crystal & symmetry & system & lab value & theory & remark & result \\
\hline
tetragonal Cs₂AgYBr₆ & I4/m & - & - & HSE06 & - & theoretical direct band gap 4.96 eV; bandgap calculated with spin–orbit coupling (SOC) 4.49 eV; density 4.30 g/cm³; decomposition energy (negative if stable) 5 meV per atom \\
monoclinic P₂S₃ (diphosphorus trisulfide) & P2₁/c & - & - & HSE06+D3 & - & theoretical direct band gap 3.13 eV; density 2.50 g/cm³; decomposition energy (negative if stable) 18 meV per atom \\
LiScSi₂O₆ clinopyroxene & C2/c & - & - & r2SCAN & - & theoretical direct band gap 5.76 eV \\
Cu2HgSiTe2Se2 & C2 & - & - & HSE06 & - & theoretical direct band gap 0.84 eV \\
monoclinic TlAgCdTe₃ & Cm & - & - & HSE06 & - & theoretical direct band gap 0.27 eV; bandgap calculated with spin–orbit coupling (SOC) 0.08 eV \\
triclinic Sr₂Sc₂(B₂O₅)(BO₃)₂ & P1̄ & - & - & HSE06 & - & theoretical direct band gap 6.56 eV \\
rhombohedral Pb₄RhSb₃O₁₃ & R3m & - & - & HSE06 & - & theoretical direct band gap 1.38 eV; bandgap calculated with spin–orbit coupling (SOC) 1.20 eV \\
pyrochlore lutetium titanate & - & - & density 7290 kg/m³ & r²SCANh & - & theoretical direct band gap 4.10 eV; density 7.45 g/cm³; decomposition energy (negative if stable) 14 meV per atom \\
monoclinic PrSeBr & P2₁/c & - & - & HSE06 & 4f levels left out & theoretical direct band gap 3.03 eV \\
rhombohedral Pm₂S₃ (promethium(III) sulfide) & R3̄c & - & - & HSE06 & 4f levels left out & theoretical direct band gap 3.52 eV \\
orthorhombic Ag₂HgGeSe₄ & Pmn2₁ & - & - & HSE06 & - & theoretical direct band gap 0.59 eV; density 6.24 g/cm³; decomposition energy (negative if stable) -14 meV per atom \\
imiterite (Ag2HgS2) & P21/c & - & - & HSE06 & - & theoretical direct band gap 1.47 eV \\
tetragonal MgHgCd₂Se₄ & I4̄2m & - & - & HSE06 & - & theoretical direct band gap 1.61 eV \\
triclinic Al₃BN₄ & P1 & spin polarization neglected & - & HSE06 & - & theoretical direct band gap 5.20 eV; density 3.17 g/cm³ \\
Mg4Ti3O10 & Pbca & - & - & HSE06 & - & theoretical direct band gap 4.22 eV; density 3.94 g/cm³; decomposition energy (negative if stable) 76 meV per atom \\
orthorhombic Ca₂OSe & Pmmn & - & - & HSE06 & - & theoretical direct band gap 3.20 eV; density 3.54 g/cm³; decomposition energy (negative if stable) 48 meV per atom \\
triclinic CaZrGeO₅ & P1̄ & - & - & HSE06 & - & theoretical direct band gap 5.69 eV; bandgap calculated with spin–orbit coupling (SOC) 5.69 eV; density 4.42 g/cm³; decomposition energy (negative if stable) 5 meV per atom \\
zinc-blende cadmium sulphide & - & - & band gap 2.42 eV (sphalerite, 298 K), band gap 2.4 eV (zincblende, 300 K, direct) & HSE06 & - & theoretical direct band gap 2.11 eV; bandgap calculated with spin–orbit coupling (SOC) 2.09 eV \\
monoclinic La₂Be₂O₅ (lanthanum beryllate) & C2/c & - & density 6.061 g/cm³ (monoclinic, single crystal, X-ray density, X-ray diffraction) & HSEsol & - & theoretical direct band gap 5.74 eV; density 6.25 g/cm³; decomposition energy (negative if stable) 6 meV per atom \\
monoclinic TlZrF₅ & P2₁/c & - & - & HSE06 & - & theoretical direct band gap 5.94 eV; bandgap calculated with spin–orbit coupling (SOC) 5.64 eV \\
cubic Nd₂Zr₂O₇ (neodymium zirconate) & Fd3̄m & - & - & HSE06 & 4f levels left out & theoretical direct band gap 5.17 eV; bandgap calculated with spin–orbit coupling (SOC) 5.12 eV \\
Ca5V3O13 & P63/m & - & - & HSE06 & - & theoretical direct band gap 3.45 eV \\
triclinic In₅SnSb₃Te & P1 & - & - & HSE06 & - & theoretical direct band gap 0.20 eV \\
LaYO2(O2) & P21/m & - & - & r²SCAN0 & - & theoretical direct band gap 6.44 eV; density 4.98 g/cm³; decomposition energy (negative if stable) 72 meV per atom \\